Calculated properties

crystal & space group & system & method & remark & result & observed \\
\hline
Mg3Zn3S4Se2 & P4mm & on the lattice of Mg3Cd3S4Se2 & r2SCAN+SOC & - & calculated direct band gap 1.163 eV & - \\
Ti2NbIr & P42/mmc & - & DFT-PBEsol & - & mean atomic volume 16 Å³ per atom & - \\
In$_{2}$Al$_{2}$NP$_{3}$ & Amm2 & under biaxial strain of -4.5% in the (001) plane & DFT-PBEsol & without LO-TO splitting & ω$_{max}$(Γ) 603 cm^-1 & - \\
Cu$_{3}$In$_{3}$SiSe$_{8}$ & P-4 & - & DFT-PBEsol & - & lowest zone-centre optic mode frequency (negative when imaginary) 49.54 cm^-1 & - \\
WRuCu$_{2}$ & Amm2 & - & PET-OMat-S (machine-learned potential) & - & mean atomic volume 13 Å³ per atom & - \\
LaZnAl & Imm2 & - & DFT-r2SCAN & - & electronic DOS in a window of about ±0.2 eV centered on the Fermi energy 0.437 states/eV per atom & - \\
ScCuNiSn & F-43m & on the lattice of ScPtNiSn & DFT-r2SCAN & - & electronic DOS in a window of about ±0.2 eV centered on the Fermi energy 0.411 states/eV per atom; avg. Fermi velocity v$_{F}$ 4.499 10⁵ m/s; maximum local spin moment 0.000 μB; ħω_p (directional average) 3.801 eV; bulk resistivity × MFP, directional mean 16.48 10⁻¹⁶ Ω m² & - \\
Sr$_{2}$CaS$_{3}$ & P-3m1 & - & DFT-HSE06 & - & mean atomic volume 26 Å³ per atom & - \\
Mg$_{3}$Sn$_{2}$ZnO$_{6}$ & Pm & - & mTASK & doubtful & m$_{e}$* 0.75 mₑ & - \\
Na$_{3}$BrI$_{2}$ & I4/mmm & - & PET-MAD-S 1.6 (machine-learned potential) & - & mean atomic volume 31 Å³ per atom & - \\
rhombohedral BaBiO$_{3}$ & - & uniaxial strain ε = +1.6% along [0001] & DFT-HSE06 & - & calculated VBM–CBM gap 1.0 eV & - \\
Sc3Tl2InSe6 & C2/m & - & r2SCAN+rVV10 & - & calculated VBM–CBM gap 0.6 eV & - \\
1T-TaS$_{2}$ & - & under biaxial strain of +2.4% in the (0001) plane & HSE06+D3(BJ) & - & calculated VBM–CBM gap 0.0 eV & - \\
TiCu & Pmma & - & DFT-PBEsol & doubtful: it relaxed to a cell whose proportions differ from the given one's by over 8% & polycrystalline Poisson's ratio ν (Hill average) 0.347; v$_{L}$ (polycrystal) 5.511 km/s; transverse elastic wave velocity in the polycrystal 2.666 km/s; Debye temperature from elastic constants 373.1 K & Cu0.5Ti0.5 (alloy, amorphous): Debye temperature = 326 K (calorimetric, melt-spun ribbon, from low-temperature T^3 term, pulse calorimetry); TiCu (amorphous): Poisson's ratio = 0.36 (293 K) \\
ZrMoSe2Te2 & P-6m2 & - & r2SCAN+rVV10 & - & electronic DOS in a window of about ±0.2 eV centered on the Fermi energy 0.426 states/eV per atom; elastic stiffness constant C$_{11}$ 25.58 GPa; elastic stiffness constant C$_{12}$ 83.95 GPa; elastic stiffness constant C$_{13}$ 11.95 GPa; elastic stiffness constant C$_{33}$ 48.42 GPa; elastic stiffness constant C$_{44}$ 10.37 GPa & - \\
BaSn$_{2}$Te$_{3}$ & P-3m1 & - & DFT-r2SCAN & - & enthalpy of formation -0.8 eV per atom & - \\